{"compound": "aluminum indium bromide AlInBr6", "space_group": "C2, no. 5", "method": "r2SCAN+D3(BJ)", "energy relative to the composition-weighted average of InBr3 and AlBr3 in their C2/m forms [meV per atom]": 7.210}